Computed values

| compound | symmetry | system | method | remark | result |
|---|---|---|---|---|---|
| zinc-blende GaAs | F-43m | Al on Ga's site, neutral, 1e20 defects/cm³ | HSE06 (partly with r²SCAN force constants) + T-matrix and Boltzmann transport | the same calculation in r2SCAN missed its lab check | mean defect scattering rate of 0.5 THz phonons 0.0040 ns⁻¹; mean defect scattering rate of 1 THz phonons 0.072 ns⁻¹; mean defect scattering rate of 1.5 THz phonons 0.47 ns⁻¹; mean defect scattering rate of 2 THz phonons 3.1 ns⁻¹; mean defect scattering rate of 3 THz phonons 27 ns⁻¹; mean defect scattering rate of 4 THz phonons 5.6 ns⁻¹ |
| rock-salt MgO | - | interstitial nickel atom (Ni_{i}), charge q = 0, n_def = 1×10²⁰ cm⁻³ | r²SCAN + T-matrix and Boltzmann transport | this method missed its lab check; rough, as an atom is too loosely held to be harmonic | mean defect scattering rate of 2 THz phonons 61 ns⁻¹; mean defect scattering rate of 3 THz phonons 250 ns⁻¹; mean defect scattering rate of 4 THz phonons 360 ns⁻¹; mean defect scattering rate of 6 THz phonons 240 ns⁻¹; mean defect scattering rate of 8 THz phonons 220 ns⁻¹; mean defect scattering rate of 12 THz phonons 270 ns⁻¹ |
| rhombohedral ZnInGaO4 | R3m, No. 160 | V_O, 1×10^20 uncharged defects per cm³ at oxygen positions with 1 Ga and 3 Zn in the first shell, ordered lattice | HSE06 (partly with r²SCAN force constants) + T-matrix and Boltzmann transport | the same calculation in r2SCAN missed its lab check; the real, disordered material conducts heat much less well; a lower structure may have been missed; this charge state may not be the stable one | mean defect scattering rate of 0.5 THz phonons 0.049 ns⁻¹; mean defect scattering rate of 1 THz phonons 0.83 ns⁻¹; mean defect scattering rate of 1.5 THz phonons 5.4 ns⁻¹; mean defect scattering rate of 2 THz phonons 46 ns⁻¹; mean defect scattering rate of 3 THz phonons 63 ns⁻¹; mean defect scattering rate of 4 THz phonons 74 ns⁻¹ |
| BN | F-43m | interstitial As, charge +3, no free-carrier scattering, 1e20 defects/cm³ | HSE06 (partly with r²SCAN force constants) + T-matrix and Boltzmann transport | the same calculation in r2SCAN missed its lab check on dopants that give free carriers; the defect's scattering is probably a little low | mean defect scattering rate of 3 THz phonons 2.0 ns⁻¹; mean defect scattering rate of 4 THz phonons 7.8 ns⁻¹; mean defect scattering rate of 6 THz phonons 83 ns⁻¹; mean defect scattering rate of 8 THz phonons 670 ns⁻¹; mean defect scattering rate of 12 THz phonons 380 ns⁻¹; mean defect scattering rate of 16 THz phonons 200 ns⁻¹ |